Computed values

According to r²SCAN, monoclinic PdSi2Sr2 in C2/m, No. 12 has a permittivity at 633 nm (ε1) of 1.5 and a permittivity at 633 nm (ε2) of 11.